compound, case, theory, remark, result
"Si(OSiH3)3–OSiH3 + H3O⁺(aq) (Si–O acid hydrolysis, SiO2 cluster model)", "3 further explicit waters, etchant at 1 mol/L, a second alternative to the lowest path found, associative path", ωB97M-V/C-PCM//B3LYP-D4, "this method missed its lab check; probably too high, as the hydronium must stay beside the bond", Gibbs energy barrier at 25 °C (largest rise from the reactants or any minimum reached first) 102.4 kJ/mol
clean (110) surface of RuAl, "surface Ru atom (bonded to 6 Al and 4 Ru, and to F and Si of the adsorbate; level with the adsorbate-free surface's top heavy atom) beside intact adsorbed SiF4, coverage 1.00 per nm²", RPBE ΔSCF on r2SCAN+rVV10 geometries, "its lab check passed, but had no case like this; partly dissociated, with a bond stretched by over 18%; its calibration, in a metal, may not carry over; at best metastable, as a reacted form is lower", "core-level Ru 3d5/2 binding energy (from the Fermi level, calibrated to one measured line) 278.60 eV"
ferroelectric orthorhombic HfO2, "Ti_Hf center, in its lowest form at each charge", HSE06, the supercell may bias an open shell's anisotropy; not checked against measurements, "lowest principal value of the elastic dipole (positive if it expands the crystal) (charge -2, Fermi level at the valence band top) 0.9 eV; middle principal value of the elastic dipole (positive if it expands the crystal) (charge -2, Fermi level at the valence band top) 7.6 eV; highest principal value of the elastic dipole (positive if it expands the crystal) (charge -2, Fermi level at the valence band top) 9.3 eV"
tetragonal (P42/nmc) ZrO2 with Er on 6.25% of the cation sites and compensating vacancies on 1.56% of the O sites, "stress-free, one quasi-random Zr30Er2O63 cell", HSE06, not checked against measurements, mean optical permittivity 4.68